Simulation summary

Crystal, Space group, System, Method, Remark, Substitution energy [eV]
rhombohedral AgInSe2 (silver indium diselenide), "R-3m, no. 166", "substitutional Ru on the Ag site (Ru_Ag), 1 in 13", MACE-MPA-0 (machine-learned potential), -, 0.66
monoclinic In3Ga3B2As8, "Pm, no. 6", "substitutional Zn on the In site (Zn_In) (site 1 of 3), 1 in 6", SCAN+rVV10, doubtful: it includes the strain energy of another functional's geometry, 0.07
orthorhombic ordered In0.75Ga0.25As, "Pmm2, no. 25", "substitutional Si on the In site (Si_In) (site 2 of 2), 1 in 12", DFT-r2SCAN, -, 1.55
tetragonal NiGa5, "I4/mcm, no. 140", "substitutional Au on the Ni site (Au_Ni), 1 in 4", DFT-PBEsol, doubtful, 0.81
Li8N2Te, I41md, "P substituting for N, 1 in 8", optB88-vdW, doubtful: it includes the strain energy of another functional's geometry, -0.09
trigonal SrPt2B, "P3212, no. 153", "substitutional Al on the B site (Al_B), 1 in 9", DFT-HSE06, -, -0.68
trigonal ZrNb2MoS8, "P3m1, no. 156", "substitutional Cr on the Nb site (Cr_Nb) (site 1 of 2), 1 in 6", r2SCAN+rVV10, doubtful: it includes the strain energy of another functional's geometry, 1.29
trigonal Mg3Sc9O2, "P-3m1, no. 164", "substitutional Cd on the Mg site (Cd_Mg) (site 2 of 2), 1 in 6", MACE-MPA-0 (machine-learned potential), -, -0.68
monoclinic Ca3Pt2Rh2Ge4, "C2/m, no. 12", "substitutional Sn on the Ge site (Sn_Ge) (3-fold site), 1 in 12", MACE-MPA-0 (machine-learned potential), -, 0.37
tetragonal CrTi3C2N2, "P4mm, no. 99", "substitutional P on the C site (P_C) (next to 1 Cr and 5 Ti), 1 in 8", MACE-MPA-0 (machine-learned potential), -, 1.37
monoclinic CoPdAs6, "C2/m, no. 12", "substitutional P on the As site (P_As) (site 3 of 4), 1 in 24", DFT-PBEsol, -, -0.10
TaMo3, P4/mmm, "V substituting for Mo (site 1 of 4), 1 in 24", PET-OMat-S (machine-learned potential), -, 0.33